Simulation summary

Crystal; Space group; Functional; Result; expt.
hexagonal KBaSb; P6₃/mmc; r²SCAN+rVV10; "mass density 4.32 g/cm^3; energy relative to competing phases -64 meV/atom; crystal binding energy relative to isolated atoms 3.01 eV per atom"; -
monoclinic AuSc₂F₈; C2/m; r²SCAN+rVV10; formation energy -3.32 eV per atom; -
triclinic AgFe₃Se₅; P1; r2SCAN; net magnetization 0.00 μ_B/atom; -
tetragonal Ba₄AsF₁₁; I4; HSE06; atomic volume 17.4 Å³/atom; -
monoclinic TlMoF₆; C2/m; r²SCAN+U; computed direct gap Eg^dir 1.55 eV; -
rock-salt rubidium hydride; -; r²SCAN+rVV10; "mass density 2.73 g/cm^3; crystal binding energy relative to isolated atoms 1.86 eV per atom"; density 2.59 g/cm³ (rock-salt), cohesive energy 1.82 eV per atom
Fe2OF4; P2/m; PBE+U; atomic volume 13.9 Å³/atom; -
Y2Hg; P63/mmc; a learned potential, on a structure that the potential relaxed and DFT didn't; "volume after relaxation with a machine-learning interatomic potential instead of DFT 26.63 Å³/atom; ΔEf with both energy and relaxation from an ML potential instead of DFT -0.445 eV per atom; machine-learned force field energy above the hull of competing phases (MLFF-optimised geometry, not optimised by DFT) 69 meV/atom"; -
rhombohedral Li₅AgAs₂; R3m; r²SCAN+rVV10; net magnetization 0.00 μ_B/atom; -
Ag2RuVO6; R-3; the learned potential PET-OMATPES, at its own relaxed structure and not DFT's; "MLIP-relaxed volume 12.23 Å³/atom; MLIP formation energy (MLIP-relaxed structures) -1.267 eV per atom; machine-learned force field energy above the hull of competing phases at MLFF-optimised geometries 27 meV/atom"; -
rhombohedral vanadium tribromide; R-3c; r²SCAN+U; mass density 4.65 g/cm^3; VBr3 (R-3): density 4.41 g/cm³ (X-ray density)
Li3Mn7Cu3P7; Cm; r2SCAN; "maximum local moment m_max 3.74 μB; saturation magnetisation μ_0M_s 0.00 T; abs(P(EF)) 0.0 %"; -
orthorhombic zirconium(IV) oxide; Pca2₁; HSE06; computed E_gap 5.50 eV; ZrO2 (phase not stated): band gap 5.8 eV (gate oxide)
cubic ZrTiF₆; Fm-3m; PBE; formation energy -3.40 eV per atom; -
orthorhombic NbCrB₄; Cmmm; r2SCAN; atomic volume 8.6 Å³/atom; -
Ca2Mn2(CN2)N2; R-3m; r²SCAN+rVV10; computed E_gap 0.77 eV; -
rhombohedral LiNbBr₆; R-3; r²SCAN+D4; atomic volume 27.9 Å³/atom; -
tetragonal NaB₅C; P4mm; PBE; computed direct gap Eg^dir 1.49 eV; -
monoclinic NbBeBO; Cm; PBE; net magnetization 0.00 μ_B/atom; -
Cu2WS7; P21; r²SCAN+rVV10; net magnetization 0.00 μ_B/atom; -
ScAsO4·H2O; C2/c; r²SCAN+rVV10; formation energy -2.01 eV per atom; -
cubic Ti₆RhIn; Pm-3; PBE; formation energy -0.25 eV per atom; -
tetragonal Pa₂UBi; P4/mmm; r2SCAN; computed E_gap 0.00 eV; -
rhombohedral nickelic oxide; R-3c; r²SCAN+U; net magnetization 0.40 μ_B/atom; -